Simulation summary

* MgZnTeSe (space group No. 160), carriers: electrons: full matrix elements in PBEsol, on HSE06's bands electron mobility from full matrix elements 630 cm²/(V s)